Computed values

1. monoclinic hafnium oxide (P2<sub>1</sub>/c), Tc replacing Hf, μ<sub>tot</sub>(q = +3) = 0 μB, μ<sub>tot</sub>(q = +2) = 1 μB: HISS (remark: such values missed their lab check) emission linewidth at 0 K for electron capture by the +3 charge state 0.53 eV